First-principles data

Q: What does r²SCAN+rVV10 give for the clean Au(100) surface after uptake of 3.0 I atoms/nm² (1.34 nm² supercell)?
A: The average Bader charge on added I atoms coordinated to 2 Au is -0.11 e and the r(I-Au), average bond length for added I atoms bonded to 2 Au is 2.729 Å.

Q: What does r²SCAN+rVV10//rev-vdW-DF2 give for the reaction NiCp2* → Ni(Cp)* + (Cp)* on Ni/Si-terminated NiSi(111) precovered with 1.3 (Cp) per nm² (1.54 nm² cell) (remark: the same calculation in rev-vdW-DF2 missed its lab check on clean surfaces' barriers; the saddle is mainly another motion than the bond's breaking)?
A: The ETS − EIS, with the adsorbed reactant as initial state is 1.11 eV.

Task: estimate the HSE06 result for V_O near the SiO2/Si(110) interface (5.1 Å from interface 1 in a-SiO2, coordinated by 2 Si) (remark: one site in one model; shallow levels aren't counted).
Answer: q for all EF within the Si band gap 0.00 e

Task: estimate the transition-state theory on HSE06-D3(BJ)//r²SCAN+rVV10 with a ωB97M-V cluster correction result for the reaction O-Mg(C5H5)* + H2O2 → O-Mg(OOH)* + CpH (co-reactant's ligand exchange; following O-H* + MgCp2 → O-Mg(C5H5)* + CpH; the grafted Mg is bonded to one O and one OH of the surface) on hydroxylated α-cristobalite SiO2(101) (single silanols, 4.9 OH/nm²) (cell area 1.63 nm²) (remark: r2SCAN+rVV10 missed its lab check on barriers; a lower path may exist; the products lie above the transition state).
Answer: log_10 r for barrier crossing from the gas phase (r in s⁻¹ per unoccupied site, p = 1 Torr, T = 200 °C) 4.9, log_10 r for barrier crossing from the gas phase (r in s⁻¹ per unoccupied site, p = 1 Torr, T = 300 °C) 4.3, log_10 r for barrier crossing from the gas phase (r in s⁻¹ per unoccupied site, p = 1 Torr, T = 400 °C) 4.0, log10 of the first-order rate constant in s⁻¹ for barrier crossing from the adsorbed state at 100 °C 6.5, log10 of the first-order rate constant in s⁻¹ for barrier crossing from the adsorbed state at 200 °C 7.8 and log10 of the first-order rate constant in s⁻¹ for barrier crossing from the adsorbed state at 300 °C 8.6

Q: What does PBEsol give for Al-substituted Zn0.67Mg0.33O in the rocksalt structure (cation-site occupancy: 4.17% Al, 2.08% compensating vacancies) (zero external stress, random alloy modelled by one Zn29Mg16Al2O48 SQS) (remark: the same calculation in HSE06 missed its lab check)?
A: The theoretical bandgap energy (counting any defect levels) is 1.75 eV.

Q: What does TASK give for Ga vacancy near the pseudomorphic Al0.5Ga0.5N/GaN(0001) interface (interface 1 (Ga-polar (0001) GaN vs Al0.5Ga0.5N), 1.6 Å into Al0.5Ga0.5N, 4 N nearest neighbours) (remark: one site in one model; the same calculation in HSE06 missed its lab check)?
A: The 0/-1 trap level above the GaN valence band edge is 0.83 eV, the -1/-2 trap level above the GaN valence band edge is 1.25 eV and the -2/-3 trap level above the GaN valence band edge is 1.66 eV.

Task: estimate the r2SCAN result for vacancy-assisted gallium migration in Al3Ru2 (I4/mmm, no. 139) (on the Al sublattice, in a pair with one Al vacancy) (remark: not checked against measurements).
Answer: impurity–vacancy binding energy (positive if attractive) 0.09 eV

Task: estimate the HSE06 result for a hydrogen interstitial paired with zirconium replacing aluminum in α-aluminium oxide (R-3c, no. 167) (charge +1, spin 1/2, about C1 symmetry, nucleus: Zr with 1 H at 1.93 Å and 6 O at 1.99 to 2.14 Å, part of the defect, 1.93 Å from the atom with the most spin) (remark: this charge is never the stable one; the isotropic part is numerically unsure by about 3 MHz; the isotropic part lacks core polarization).
Answer: a_iso(⁹¹Zr) -57.7 MHz

Q: What does optB88-vdW on rev-vdW-DF2 geometries give for an ordered monolayer of the carboxylic acid C12H24O2 (R-COOH → RCOO* + ½ H2, R = undecyl) on (111) face of bare iridium (surface density 4.49 molecules per nm², 2 in each cell) (remark: this kind of calculation missed its lab check; such changes were mostly too negative; noisy by about 0.05 eV)?
A: The work-function modification Δϕ due to the coating is -1.96 eV.

Q: What does ωB97X-D3(BJ) give for the W(OH)2Cl3 + H2O → W(OH)3Cl2 + HCl TS (protolysis, gas phase) (on the S = 1/2 spin surface)?
A: The length of the forming H–Cl bond is 1.39 Å and the BO_Mayer(H–Cl) of the forming bond is 0.72.

Q: What does PBEsol give for W diffusion along the coincidence interface of Ru(0001) with Ti(0001) (commensurate 16:13 supercell, rotated 13.9°, with Ti strained 2.2%/2.2%) (remark: the same calculation in r2SCAN missed its lab check; an idealized interface; metastable, as the host can rebuild around the defect)?
A: The energy difference between the substitutional W–vacancy pair on Ru sites and the most stable state of W there is 2.28 eV and the excess energy of interstitial or interstitialcy W over the most favorable W state there is 0.15 eV.

Q: What does PBEsol ΔSCF on r²SCAN+rVV10 geometries give for a C atom (bonded to 3 H and O) of intact adsorbed SiMe3(OMe) on bare monoclinic HfO2(-111) (coverage 0.76 per nm²) (remark: its lab check passed, but had no case like this)?
A: The C 1s core ionization energy (relative to the vacuum level of the surface with no adsorbate, calibrated using one experimental peak) is 291.90 eV.